{"formula": "Cs3Ru2Cl9", "sg": "R3m, #160", "xc": "r2SCAN+U", "magnetization M [μB/atom]": 0.0}
{"formula": "SbO(PO4)", "sg": "C2/c, #15", "xc": "GGA-PBE", "magnetization M [μB/atom]": 0.0}
{"formula": "Mn3Cr2O8", "sg": "P1, #1", "xc": "r²SCAN", "magnetization M [μB/atom]": 0.4}
{"formula": "Cu2ICl", "sg": "P-4m2, #115", "xc": "r2SCAN+rVV10", "magnetization M [μB/atom]": 0.0}
{"formula": "Li2MnF4", "sg": "Imma, #74", "xc": "r2SCAN+U", "magnetization M [μB/atom]": 0.0}
{"formula": "AcN", "sg": "Pnma", "xc": "r2SCAN+rVV10", "magnetization M [μB/atom]": 0.0}
{"formula": "TlGeAsTe", "sg": "Pmn2_1, #31", "xc": "r2SCAN+rVV10", "magnetization M [μB/atom]": 0.0}
{"formula": "lithium rhenate(VII)", "sg": "P1, #1", "xc": "GGA-PBE", "magnetization M [μB/atom]": 0.0}